Computed values

Ca₂Ni₄ZnGa₃ (P4̄m2) by r²SCAN => Ca 3d partial density of states at the Fermi level per eV per Ca atom 0.32, Ni 3d partial density of states at the Fermi level per eV per Ni atom 0.52, Zn 3d partial density of states at the Fermi level per eV per Zn atom 0.012, Ga 4s partial density of states at the Fermi level per eV per Ga atom 0.069, Ga 4p partial density of states at the Fermi level per eV per Ga atom 0.50
ordered La₃PTe₁.₅S₀.₅ (C2/m) by r²SCAN+rVV10 => La 5d partial density of states at the Fermi level per eV per La atom 0.61, La 4f partial density of states at the Fermi level per eV per La atom 0.10, P 3p partial density of states at the Fermi level per eV per P atom 0.056, Te 5s partial density of states at the Fermi level per eV per Te atom 0.002, Te 5p partial density of states at the Fermi level per eV per Te atom 0.068, S 3p partial density of states at the Fermi level per eV per S atom 0.035
LuCrB₄ (Pbam) by r²SCAN => Lu 5d partial density of states at the Fermi level per eV per Lu atom 0.063, Lu 4f partial density of states at the Fermi level per eV per Lu atom 0.001, Cr 3d partial density of states at the Fermi level per eV per Cr atom 0.089, B 2p partial density of states at the Fermi level per eV per B atom 0.010
NaRe2O2Cl6 (Immm) by r²SCAN+rVV10 => Re 5d partial density of states at the Fermi level per eV per Re atom 0.74, O 2p partial density of states at the Fermi level per eV per O atom 0.18, Cl 3p partial density of states at the Fermi level per eV per Cl atom 0.052
LaPtGe₃ (I4mm) by r²SCAN => La 5d partial density of states at the Fermi level per eV per La atom 0.20, La 4f partial density of states at the Fermi level per eV per La atom 0.10, Pt 5d partial density of states at the Fermi level per eV per Pt atom 0.15, Ge 4s partial density of states at the Fermi level per eV per Ge atom 0.042, Ge 4p partial density of states at the Fermi level per eV per Ge atom 0.20
ScRhPtAu (Pmmm) by r²SCAN => Sc 3d partial density of states at the Fermi level per eV per Sc atom 0.35, Rh 4d partial density of states at the Fermi level per eV per Rh atom 1.32, Pt 5d partial density of states at the Fermi level per eV per Pt atom 0.55, Au 5d partial density of states at the Fermi level per eV per Au atom 0.29
LaAu₂Ga₃ (P6/mmm) by r²SCAN => La 5d partial density of states at the Fermi level per eV per La atom 0.44, La 4f partial density of states at the Fermi level per eV per La atom 0.13, Au 5d partial density of states at the Fermi level per eV per Au atom 0.076, Ga 4s partial density of states at the Fermi level per eV per Ga atom 0.087, Ga 4p partial density of states at the Fermi level per eV per Ga atom 0.20
Ti₄RhBi₂ (I4/mcm) by r²SCAN => Ti 3d partial density of states at the Fermi level per eV per Ti atom 0.55, Rh 4d partial density of states at the Fermi level per eV per Rh atom 0.24, Bi 6s partial density of states at the Fermi level per eV per Bi atom 0.002, Bi 6p partial density of states at the Fermi level per eV per Bi atom 0.051
CuZn₁₁Ga₁₇ (Cm) by r²SCAN => Cu 3d partial density of states at the Fermi level per eV per Cu atom 0.089, Zn 3d partial density of states at the Fermi level per eV per Zn atom 0.011, Ga 4s partial density of states at the Fermi level per eV per Ga atom 0.10, Ga 4p partial density of states at the Fermi level per eV per Ga atom 0.27
Co2RuInN (P4/mmm) by r²SCAN => Co 3d partial density of states at the Fermi level per eV per Co atom 0.53, Ru 4d partial density of states at the Fermi level per eV per Ru atom 0.47, In 5s partial density of states at the Fermi level per eV per In atom 0.027, In 5p partial density of states at the Fermi level per eV per In atom 0.085, N 2p partial density of states at the Fermi level per eV per N atom 0.14
La₄Fe₃In₁₆ (P4/mmm) by r²SCAN => La 5d partial density of states at the Fermi level per eV per La atom 0.39, La 4f partial density of states at the Fermi level per eV per La atom 0.12, Fe 3d partial density of states at the Fermi level per eV per Fe atom 0.87, In 5s partial density of states at the Fermi level per eV per In atom 0.061, In 5p partial density of states at the Fermi level per eV per In atom 0.22
Ti3CoIr2GaAl2 (Amm2) by r²SCAN => Ti 3d partial density of states at the Fermi level per eV per Ti atom 0.44, Co 3d partial density of states at the Fermi level per eV per Co atom 0.46, Ir 5d partial density of states at the Fermi level per eV per Ir atom 0.16, Ga 4s partial density of states at the Fermi level per eV per Ga atom 0.009, Ga 4p partial density of states at the Fermi level per eV per Ga atom 0.25, Al 3p partial density of states at the Fermi level per eV per Al atom 0.27
Ti₂Fe₂IrPtGa₂ (P4̄m2) by r²SCAN => Ti 3d partial density of states at the Fermi level per eV per Ti atom 0.26, Fe 3d partial density of states at the Fermi level per eV per Fe atom 0.48, Ir 5d partial density of states at the Fermi level per eV per Ir atom 0.18, Pt 5d partial density of states at the Fermi level per eV per Pt atom 0.11, Ga 4s partial density of states at the Fermi level per eV per Ga atom 0.015, Ga 4p partial density of states at the Fermi level per eV per Ga atom 0.11
Sr₂Pt₃Al₉ (C2/c) by r²SCAN => Sr 4d partial density of states at the Fermi level per eV per Sr atom 0.30, Pt 5d partial density of states at the Fermi level per eV per Pt atom 0.075, Al 3p partial density of states at the Fermi level per eV per Al atom 0.13
NiPdGe (P4/nmm) by r²SCAN => Ni 3d partial density of states at the Fermi level per eV per Ni atom 0.19, Pd 4d partial density of states at the Fermi level per eV per Pd atom 0.065, Ge 4s partial density of states at the Fermi level per eV per Ge atom 0.030, Ge 4p partial density of states at the Fermi level per eV per Ge atom 0.15
RhPd₉Pt₂ (P4/mmm) by r²SCAN => Rh 4d partial density of states at the Fermi level per eV per Rh atom 1.79, Pd 4d partial density of states at the Fermi level per eV per Pd atom 1.24, Pt 5d partial density of states at the Fermi level per eV per Pt atom 1.47